{"formula": "orthorhombic Ba4Cu7Sc2AlO6", "sg": "Imm2", "xc": "r2SCAN, for its lowest face", "surface energy [J/m²]": 0.59, "work function [eV]": 1.73}